Simulation summary

SOGGA gives a neutral Al vacancy defect (12-fold site) in Al6Pt4Ba in P-6m2 (33-atom cell, from the pure elements) (remark: doubtful: it includes the strain energy of another functional's geometry) an energy of formation of 2.41 eV.
r²SCAN+D3(BJ) predicts that a substitutional Sn impurity at the Se site (site 1 of 2) in ε-indium monoselenide (1 in 16) (remark: doubtful) has a substitution energy of 3.02 eV.
r²SCAN+SOC predicts that the PdLiH(110) surface in P4/mmm (15.6 Å film) has a density of states within about 0.2 eV of the Fermi energy of 0.142 states/eV per atom.
hybrid DFT (HSE06) predicts that the Zn5NiTi2(100) surface in I4/mmm (5.7 Å film) has a density of states within about 0.2 eV of the Fermi energy of 0.522 states/eV per atom.
DFT (PBEsol) gives Sn3In3Au3Pd in P3m1 a lowest zone-centre optic mode frequency (negative when imaginary) of 33.59 cm⁻¹.
DFT (LDA) predicts that the NiNb(101) surface in P4/mmm (13.2 Å film) (remark: doubtful: it includes the strain energy of another functional's geometry) has a specific surface energy of 2.56 J/m².
hybrid DFT (HSE06) predicts that In2BaTe4 in I422 has a cell volume per atom of 38.3 Å^3/atom.
MS2 gives S substituting for P in BaSrPd2P2 in P-3m1 (1 in 8) (remark: doubtful: it includes the strain energy of another functional's geometry) a substitution energy of -1.00 eV.
HISS+SOC predicts that Ni substituting for Co (next to 7 Si and 1 V) in VCo2Si3 in R3m (1 in 8) has a density of states within about 0.4 eV of the Fermi energy of 0.212 states/eV per atom.
DFT (r2SCAN) predicts that a substitutional Pt impurity at the Ni site in Ni2TiSc in P4/mmm (6.25% Pt) has a density of states within about 0.4 eV of the Fermi energy of 0.845 states/eV per atom.
hybrid DFT (HSE06) gives Cs2ZnSi in Cmcm a calculated max. energy gap near EF of 1.040 eV and a calculated electronic gap between occupied and empty levels of 1.040 eV.
hybrid DFT (HSE06) predicts that the (010) surface of SnHgS2 in P-1 (10.4 Å film) (remark: doubtful: it includes the strain energy of another functional's geometry) has a specific surface energy of 0.30 J/m².
hybrid DFT (HSE06) gives a substitutional N impurity at the C site in Hf2CSb in R-3m (1 in 7) a substitution energy of -0.89 eV.
rVV10 predicts that a neutral Ga vacancy defect (site 2 of 8) in Ga8Se3S5 in P1 (32-atom cell) (remark: doubtful: the moment doesn't fit the electron count, so bands are partly filled on this k-mesh) has a cell spin magnetic moment of 0.557 μB and a largest on-site spin moment of 0.137 μB.
HSEsol predicts that a substitutional Au impurity at the Zn site in ZnHgMg2S4 in I-42m (1 in 5) has a calculated max. energy gap near EF of 1.465 eV, a cell spin magnetic moment of 1 μB and a largest on-site spin moment of 0.291 μB.
DFT (r2SCAN) gives the InAg3Au(11-20) surface in R3m (5.9 Å film) a density of states within about 0.2 eV of the Fermi energy of 0.330 states/eV per atom.
SG4 predicts that a neutral N vacancy defect (next to 1 In, 4 Sc and 1 Y) in InSc5Y2N8 in P4/mmm (32-atom cell) has a calculated electronic gap between occupied and empty levels of 0.000 eV.
PET-MAD-S 1.6+D3(BJ) (machine-learned potential) predicts that a sheet of NaH2I in P21/m (2 layers) (remark: doubtful) has a cleaving energy of 0.13 J/m².
DFT (r2SCAN) predicts that Cu substituting for Zn in ilmenite-type ZnGeO3 in R-3 (1 in 8) has a lattice parameter along the a axis of 4.973 Å, a c of 13.86 Å, an average nearest-neighbor distance at the 3-coordinate dopant site of 2.018 Å and a change in cell volume per atom of -0.116 %.
HISS predicts that HfCuAl5 in P4/mmm has a density of states within about 0.4 eV of the Fermi energy of 0.334 states/eV per atom.
DFT (r2SCAN) predicts that a substitutional Pt impurity at the Ni site (site 2 of 3) in Ni3Pd3GeSi5 in P4mm (1 in 12) has a substitution energy of -0.53 eV.
DFT (PBEsol) gives the SnInSb(11-20) surface in P3m1 (4.3 Å film) a density of states within about 0.2 eV of the Fermi energy of 0.515 states/eV per atom.
hybrid DFT (HSE06) gives the W2Ta2C3Si(010) surface in C2/m (6.1 Å film) a calculated energy gap of 0.00 eV.
r²SCAN+D3(BJ)-ATM predicts that F substituting for O (site 1 of 2) in K2Zn3O4 in C2/c (1 in 16) (remark: doubtful: it includes the strain energy of another functional's geometry) has a substitution energy of 0.21 eV.
SCAN predicts that a substitutional Ge impurity at the Si site in HfSnSi2O7 in C2 (16.7% Ge) has a calculated max. energy gap near EF of 3.354 eV and a calculated electronic gap between occupied and empty levels of 3.354 eV.
DFT (r2SCAN) gives Zn4Au2Sc3 in C2/m a cell volume per atom of 17.6 Å^3/atom.
hybrid DFT (HSE06) predicts that the SnPdAg2(11-20) surface in P-6m2 (7.5 Å film) (remark: doubtful: it includes the strain energy of another functional's geometry) has a specific surface energy of 0.58 J/m².
DFT (PBEsol) gives a substitutional S impurity at the N site (next to 3 V and 3 W) in WV2CrN4 in P-6m2 (1 in 16) a density of states within about 0.4 eV of the Fermi energy of 0.519 states/eV per atom.
DFT (r2SCAN) predicts that the TlCs2Sb(100) surface in Imm2 (9.2 Å film) has an ionization energy of 1.88 eV.
PBEsol0 predicts that AsSe2 in C2/m has a calculated max. energy gap near EF of 1.568 eV and a calculated electronic gap between occupied and empty levels of 1.568 eV.
PET-OMat-S (machine-learned potential) predicts that Cu2Ni8Co2W3Mo in I4/mmm has a shear modulus (VRH average) of 56.22 GPa, a VRH Young's modulus of 155.7 GPa, a maximum zone-centre vibrational frequency of the computational cell of 244.3 cm⁻¹, an excess enthalpy over a mechanical mixture of P4/mmm W2CoNi4Cu and P4/mmm Mo2CoNi4Cu of 3.069 meV/atom, a Poisson's ratio νH in the Hill approximation of 0.385 and a polycrystalline P-wave velocity of 5.065 km/s.
hybrid DFT (HSE06) gives AgCo2 in P-3m1 a magnetic moment per atom of 1.36 μB/atom.